According to r²SCAN, YMnGa (Pnma, orthorhombic) has an electronic density of states at the Fermi level N(E_F) of 0.31 per eV per atom.
At the r²SCAN level, FeCo (P4mm, tetragonal) shows an electronic density of states at the Fermi level N(E_F) of 0.43 per eV per atom.
At the r²SCAN level, LaScGa6 (P4/mmm, tetragonal) shows an electronic density of states at the Fermi level N(E_F) of 0.47 per eV per atom.
At the r²SCAN level, Mn8Co (I4/mmm, tetragonal) shows an electronic density of states at the Fermi level N(E_F) of 0.73 per eV per atom.
At the r2SCAN+rVV10 level, Bi3Sb2 (Cm, monoclinic) shows an electronic density of states at the Fermi level N(E_F) of 0.031 per eV per atom.
According to r²SCAN, SrPdPt2Ga4 (R-3m, rhombohedral) has an electronic density of states at the Fermi level N(E_F) of 0.28 per eV per atom.
At the r²SCAN level, Ca6PN2 (C2/m, monoclinic) shows an electronic density of states at the Fermi level N(E_F) of 0.038 per eV per atom.
According to r²SCAN, Ni3Cu3Zn2 (Pmmm, orthorhombic) has an electronic density of states at the Fermi level N(E_F) of 0.39 per eV per atom.